Formula  Symmetry  Case  Method  Result
ScTaB2  Pmn21  -  DFT (PBEsol)  lattice constant a 3.135 Å; lattice constant b 6.431 Å; lattice constant c 4.704 Å; density 8.668 g/cm³; mean distance to the nearest neighbour 2.140 Å; shortest distance between two atoms 1.854 Å
ordered Ta0.5Nb0.5C  R-3m  -  DFT (PBEsol)  lattice constant a 3.142 Å; lattice constant c 15.41 Å; density 11.26 g/cm³; mean distance to the nearest neighbour 2.218 Å; shortest distance between two atoms 2.212 Å
ordered Ga0.75Al0.25N  Pm  Cd substitutional on Ga (site 2 of 3), 1 in 12  DFT (PBEsol)  lattice constant a 5.202 Å; lattice constant b 3.183 Å; lattice constant c 5.508 Å; mean distance from the doped site to its 4 nearest neighbours 2.173 Å; change in volume per atom 2.131 %
Zn2SSe  R3m  Sb substituting for Zn (next to 3 S and 1 Se), 1 in 14  DFT (PBEsol)  lattice constant a 3.941 Å; lattice constant c 19.16 Å; mean distance from the doped site to its 4 nearest neighbours 2.769 Å; change in volume per atom 3.284 %
Tl3VSe4  I-43m  -  DFT (PBEsol)  lattice constant a 7.648 Å; density 7.274 g/cm³; mean distance to the nearest neighbour 2.593 Å; mean distance from Se to its nearest neighbour 2.274 Å
ordered In0.75Ga0.25N  Pm  Si substitutional on N (site 4 of 4), 25% Si  DFT (LDA)  lattice constant a 5.922 Å; lattice constant b 3.318 Å; lattice constant c 6.542 Å; mean distance from the doped site to its 4 nearest neighbours 2.487 Å; change in volume per atom 14.43 %
ordered BiSbS1.5Se1.5  Cm  -  PBE+D3(BJ)  lattice constant a 6.956 Å; lattice constant b 4.013 Å; lattice constant c 18.71 Å; density 6.375 g/cm³; mean distance to the nearest neighbour 2.784 Å; mean distance from Se to its 3 nearest neighbours 2.931 Å
TiSnO4  -  (010) film, about 10 Å thick ({110} on the underlying tetragonal axes)  DFT (PBE)  lattice constant a 3.095 Å; lattice constant b 6.703 Å; mean distance to the nearest neighbour 1.982 Å; height between the outermost atoms 9.070 Å
Cs2MgSbI  Cc  -  DFT (LDA)  lattice constant a 10.68 Å; lattice constant b 15.32 Å; lattice constant c 7.185 Å; density 4.111 g/cm³; mean distance to the nearest neighbour 3.178 Å; mean distance from Sb to its 2 nearest neighbours 2.708 Å
CuInF4  Cmmm  -  DFT (PBE)  lattice constant a 6.916 Å; lattice constant b 7.545 Å; lattice constant c 3.374 Å; density 4.798 g/cm³; mean distance to the nearest neighbour 2.145 Å; mean distance from In to its 6 nearest neighbours 2.158 Å
ordered In0.25Ga0.75As0.5Sb0.5  P3m1  under +1.6% of biaxial strain in the (0001) plane  DFT (PBE)  lattice constant a 4.360 Å; lattice constant c 14.15 Å
MnFe2Co  P4mm  -  DFT (r2SCAN)  lattice constant a 2.827 Å; lattice constant c 6.054 Å; density 7.740 g/cm³; mean distance to the nearest neighbour 2.463 Å; mean distance from Co to its 8 nearest neighbours 2.459 Å
ScInGaN3  P3m1  -  DFT (PBEsol)  lattice constant a 3.164 Å; lattice constant c 7.633 Å
Ni7Pt  Fm-3m  Cu substitutional on Ni (next to 12 Ni), 1 in 28  DFT (PBE)  lattice constant a 7.189 Å; mean distance from the doped site to its 12 nearest neighbours 2.560 Å; change in volume per atom 0.228 %
ordered WS1.25Se0.75  Cm  -  r2SCAN+D3(BJ)  lattice constant a 25.96 Å; lattice constant b 3.217 Å; lattice constant c 5.566 Å
TiPdSi2  P21/m  Sn substitutional on Si (9-fold site), 25% Sn  DFT (PBE)  lattice constant a 4.963 Å; lattice constant b 3.693 Å; lattice constant c 7.297 Å; mean distance from the doped site to its 9 nearest neighbours 2.904 Å; change in volume per atom 8.122 %